Calculated properties

Cd5ZnHg6Se4Te8 (Fmm2, #42), [100]–[010] shear strain: +3.6%
functional: Stillinger-Weber (force field)
ΔE vs. the undeformed cell: 1.940 meV/atom
τ: 0.551 GPa

Ti6ZrC2N5 (Cm, #8), under uniaxial strain of -2% in the [010] direction
functional: PET-OMat-S (machine-learned potential)
ΔE vs. the undeformed cell: 6.399 meV/atom
stress along the uniaxial loading direction (positive for tension): -10.42 GPa

SnGeSi7C3 (Cm, #8), -4.5% biaxial (001) strain at constant perpendicular cell length
functional: PET-OMat-S (machine-learned potential)
ΔE vs. the undeformed cell: 55.93 meV/atom
⟨σ∥⟩ (tension positive): -13.56 GPa

MoV2TaO6 (R3, #146), -1.6% (0001) biaxial strain
functional: PET-OMat-S (machine-learned potential)
remark: doubtful: it relaxed to a cell whose proportions differ from the given one's by over 8%
ΔE vs. the undeformed cell: 4.710 meV/atom
⟨σ∥⟩ (tension positive): -3.911 GPa

ScSb3Se6 (R-3m, #166), -1% (0001) biaxial strain
functional: r2SCAN+rVV10
ΔE vs. the undeformed cell: 1.830 meV/atom
⟨σ∥⟩ (tension positive): -1.073 GPa

AlGaZn2La (Imm2, #44), +0.5% (001) biaxial strain
functional: MACE-MPA-0 (machine-learned potential)
ΔE vs. the undeformed cell: 0.301 meV/atom
⟨σ∥⟩ (tension positive): 0.479 GPa

SnGeSi8 (Imm2), +2% uniaxial strain along [001], other dimensions held
functional: GGA-PBEsol
ΔE vs. the undeformed cell: 3.608 meV/atom
stress along the uniaxial loading direction (positive for tension): 2.715 GPa

LiO2Br (P4_2/ncm, #138), +2.4% (001) biaxial strain
functional: r2SCAN+D3(BJ)
ΔE vs. the undeformed cell: 2.206 meV/atom
⟨σ∥⟩ (tension positive): 1.221 GPa

Nb2TaMo6 (C2/m), -1.5% uniaxial strain along [100]
functional: PET-OMat-S (machine-learned potential)
ΔE vs. the undeformed cell: 2.313 meV/atom
stress along the uniaxial loading direction (positive for tension): -3.060 GPa

36H-SiC (P3m1, #156), +1% biaxial (0001) strain at constant perpendicular cell length
functional: PET-OMAD-S+D3(BJ) (machine-learned potential)
ΔE vs. the undeformed cell: 3.744 meV/atom
⟨σ∥⟩ (tension positive): 5.763 GPa

hexagonal ZnTe (P6_3mc, #186), +3% (11-20) biaxial strain
functional: CHGNet 0.3.0 (machine-learned potential)
ΔE vs. the undeformed cell: 7.229 meV/atom
⟨σ∥⟩ (tension positive): 1.341 GPa

Ni4Pt4CoFe3 (Pmm2, #25), [001]–[100] shear strain: +5.4%
functional: PET-OMat-S (machine-learned potential)
ΔE vs. the undeformed cell: 14.61 meV/atom
τ: 6.777 GPa

In4PbGe3Te4 (Pm), +2.25% biaxial strain in the (001) plane
functional: BEEF-vdW
remark: doubtful
ΔE vs. the undeformed cell: 6.812 meV/atom

W7Ti2 (P-3m1, #164), under uniaxial strain of +1.2% in the [1-100] direction
functional: MACE-MPA-0 (machine-learned potential)
ΔE vs. the undeformed cell: 2.112 meV/atom
stress along the uniaxial loading direction (positive for tension): 3.485 GPa

NbBaS3 (Pm-3m, #221), +1.5% (001) biaxial strain
functional: PET-MAD-S 1.6 (machine-learned potential)
ΔE vs. the undeformed cell: 4.831 meV/atom
⟨σ∥⟩ (tension positive): 2.151 GPa

La2Y3LuO9 (P3m1), +1.6% biaxial strain in the (10-10) plane, other dimensions held
functional: r²SCAN
ΔE vs. the undeformed cell: 5.918 meV/atom
⟨σ∥⟩ (tension positive): 4.386 GPa

alpha-UNa2O4, [100]–[010] shear strain: +3%
functional: GGA-PBEsol
ΔE vs. the undeformed cell: 1.075 meV/atom
τ: 0.825 GPa

CaSr3Se4 (Pm-3m, #221), [110]–[001] shear strain: +3.38%
functional: BLYP
ΔE vs. the undeformed cell: 2.554 meV/atom
τ: 0.771 GPa

Cu2O (Imma, #74), -0.5% (010) biaxial strain
functional: PET-MAD-S 1.6 (machine-learned potential)
remark: doubtful: it relaxed to a cell whose proportions differ from the given one's by over 8%
ΔE vs. the undeformed cell: 0.284 meV/atom
⟨σ∥⟩ (tension positive): -0.502 GPa

PbPd2 (P6_3/mmc, #194), -1% (0001) biaxial strain
functional: r²SCAN
ΔE vs. the undeformed cell: 2.945 meV/atom
⟨σ∥⟩ (tension positive): -2.665 GPa

Hf3PtS2Se6 (P2/m), +1% uniaxial strain along [010]
functional: r2SCAN+D3(BJ)
ΔE vs. the undeformed cell: 0.955 meV/atom
stress along the uniaxial loading direction (positive for tension): 1.351 GPa

D03 Fe3Si, under uniaxial strain of -3% in the [111] direction
functional: r²SCAN
remark: doubtful
ΔE vs. the undeformed cell: 10.24 meV/atom
stress along the uniaxial loading direction (positive for tension): -11.03 GPa

InGa5P2As4 (Pm), +1.2% biaxial strain in the (001) plane
functional: GFN1-xTB (tight binding)
ΔE vs. the undeformed cell: 2.485 meV/atom
⟨σ∥⟩ (tension positive): 1.403 GPa

Sn2Ge5Te7 (R-3m, #166), under uniaxial strain of -1% in the [0001] direction
functional: GGA-PBEsol
ΔE vs. the undeformed cell: 0.583 meV/atom
stress along the uniaxial loading direction (positive for tension): -0.648 GPa